DFT results

half-Heusler ZrPdPb in F-43m
functional: GLLB-SC
electron band mass: 0.41 m₀